formula & space group & case & functional & remark & result \\
\hline
Al$_{3}$Hf & I4/mmm, tetragonal & freestanding 3.05-nm-thick (112)-oriented thin film, D0_22 structure, 13 atomic layers thick & RPBE on rescaled r2SCAN geometries & not checked against measurements & E − E$_{bulk}$ per atom at 0 K 0.100 eV per atom; surface excess energy based on nominal area at 0 K 1.40 J/m^2 \\
tantalum(III) nitride & Fm$\bar{3}$m, cubic & isolated [100] wire in vacuum, 0.61 nm in diameter,, 12 atoms per unit cell, composition Ta$_{6}$N$_{6}$ & RPBE on rescaled r2SCAN geometries & not checked against measurements; partly reconstructed from the ideal cut & E − E$_{bulk}$ per atom at 0 K 0.497 eV per atom; surface excess energy based on nominal area at 0 K 1.12 J/m^2 \\
zirconium trialuminide & I4/mmm, tetragonal & isolated [110] wire in vacuum, 1.36 nm in diameter,, D0₂₃ structure, 48 atoms per repeat unit, composition Al$_{36}$Zr$_{12}$ & r2SCAN meta-GGA & not checked against measurements; magnetic here, unlike the bulk, perhaps spuriously & E − E$_{bulk}$ per atom at 0 K 0.556 eV per atom; surface excess energy based on nominal area at 0 K 1.77 J/m^2 \\
ScAl & Pm$\bar{3}$m, cubic & isolated [110] wire in vacuum, 0.45 nm in diameter,, 4 atoms per unit cell, composition Al$_{2}$Sc$_{2}$ & PBEsol on rescaled r2SCAN geometries & not checked against measurements & E − E$_{bulk}$ per atom at 0 K 1.897 eV per atom; surface excess energy based on nominal area at 0 K 1.82 J/m^2 \\
OsAl & Pm$\bar{3}$m, cubic & freestanding 4.03-nm-thick (110)-oriented thin film, 19-atomic-layer-thick film & RPBE on rescaled r2SCAN geometries & not checked against measurements & E − E$_{bulk}$ per atom at 0 K 0.096 eV per atom; surface excess energy based on nominal area at 0 K 2.24 J/m^2 \\
Pt$_{2}$Al$_{3}$ & P$\bar{3}$m1, trigonal & isolated [10$\bar{1}$0] wire in vacuum, 0.44 nm in diameter,, 7 atoms per unit cell, composition Al$_{4}$Pt$_{3}$ & r2SCAN meta-GGA & not checked against measurements; partly reconstructed from the ideal cut & excess energy with respect to bulk at 0 K with metallic platinum as the reference for surplus atoms 1.501 eV per atom; nominal-area surface energy γ (0 K, excess atoms at the chemical potential of bulk Pt metal) 1.67 J/m^2 \\
nickel & Fm$\bar{3}$m, cubic & freestanding 3-nm-thick (111)-oriented thin film, 15-atomic-layer-thick film & r2SCAN on rescaled PBEsol geometries & not checked against measurements & E − E$_{bulk}$ per atom at 0 K 0.092 eV per atom; surface excess energy based on nominal area at 0 K 2.10 J/m^2 \\
gold dialuminide & Fm$\bar{3}$m, cubic & freestanding 1.7-nm-thick (110)-oriented thin film, 8-atomic-layer-thick film & r2SCAN meta-GGA & not checked against measurements & E − E$_{bulk}$ per atom at 0 K 0.177 eV per atom; surface excess energy based on nominal area at 0 K 1.34 J/m^2 \\
NbSi2 & P6222 & free-standing 0.78 nm thick (10-11) film, 20 atomic layers, both faces Si-terminated and cut 0.67 Å above the next Si layer & PBEsol on rescaled r2SCAN geometries & not checked against measurements; partly reconstructed from the ideal cut & excess energy with respect to bulk at 0 K with diamond-cubic silicon as the reference for surplus atoms 0.515 eV per atom; surface energy per nominal area at 0 K (excess atoms referenced to diamond-cubic Si) 2.22 J/m^2 \\